Calculated properties

rearranged form of bare monoclinic HfO2(001), then modified (added HCl: 11.4 per nm²), recoil ejection of H2O from the surface, kick along the outward normal to the group H2O as a whole, which has 1 O-Hf bond to the surface and whose O lies 2.31 Å below the highest atom, 1.06 nm² cell at 0 K, one trajectory after a recoil of 1.796 eV | r²SCAN molecular dynamics (remark: may be off, as the trajectory didn't conserve energy well) | largest displacement in the slab (as the H2O comes clear): 1.04 Å